{"formula": "amorphous ternary oxide containing indium and zinc in a mole ratio of 1 to 2", "case": "O atom (neighbours In at 2.05 Å (which has 4 O), In at 2.15 Å (5 O), In at 2.27 Å (5 O); 2.35 Å from the defect) at an O vacancy (charge +2; the missing O was bonded to 2 In and 2 Zn; nearest metals Zn at 2.2 Å, In at 2.5 Å, Zn at 2.6 Å, In at 2.6 Å and Zn at 3.3 Å), broadened by 1 eV, energy scale aligned to the experimental peak of ZnO", "xc": "LAK with a full core hole on r2SCAN geometries", "remark": "such values missed their lab check; a learned potential made the glass", "E_onset (O K-edge, σ = 0.25 Mb) [eV]": 530.77, "spectral centroid Ec of the oxygen K-edge absorption in the range 528 to 548 eV [eV]": 537.62, "oxygen K-edge absorption peak energy (1st of 3 peaks) [eV]": 532.3, "hν at the 2nd of 3 O K-edge absorption maxima [eV]": 535.2, "position of the 3rd of 3 oxygen K-edge X-ray absorption peaks [eV]": 539.2}
{"formula": "amorphous ternary oxide containing indium and gallium in a mole ratio of 1 to 5", "case": "Ga atom (bonded to 4 O; 3.55 Å from the defect) at an O vacancy (charge +2; the missing O was bonded to 3 Ga; nearest metals Ga at 2.2 Å, Ga at 2.6 Å, Ga at 2.9 Å, Ga at 3.1 Å and Ga at 3.1 Å)", "xc": "DFT (r2SCAN)", "remark": "not checked against measurements; a learned potential made the glass; without the cell's charged background, about 0.2 eV higher per unit of positive charge; with the core hole its sign may differ", "Ga 1s binding energy shift without final-state effects, relative to the Ga average in the defect-free film [eV]": 0.01, "initial-state contribution to the Ga 1s binding energy shift, referenced to the same atom with no defect present [eV]": 0.04}
{"formula": "CuAl2", "sg": "I4/mcm", "case": "Mn-Mn pair (Mn on Cu's site), θ phase structure, 96-site supercell, 4.31 Å apart, on lattice sites 4.24 Å apart, sharing 2 host neighbours, antiparallel moments", "xc": "DFT (r2SCAN)", "change in relaxation volume upon pair formation [Å3]": 0.4, "greatest distance moved by a host atom [Å]": 0.04, "net Bader charge of manganese [e]": -1.78, "shortest manganese-copper distance [Å]": 2.42, "off-center displacement of Mn [Å]": 0.03}
{"formula": "the reaction 5 Mo(N(CH3)2)4(g) + 3 SiH4(g) → Mo5Si3(s) + 16 HN(CH3)2(g) + 4 CH3NCH2(g)", "xc": "r2SCAN+rVV10//rev-vdW-DF2", "remark": "this method missed its lab check, putting depositions too far uphill", "ZPE-uncorrected reaction energy (electronic energies only) [eV]": -7.26, "reaction free energy ΔG(T = 200 °C, pi = 1 bar for each gas) [eV]": -15.43, "reaction free energy ΔG(T = 300 °C, pi = 1 bar for each gas) [eV]": -17.26, "reaction free energy ΔG(T = 400 °C, pi = 1 bar for each gas) [eV]": -19.06}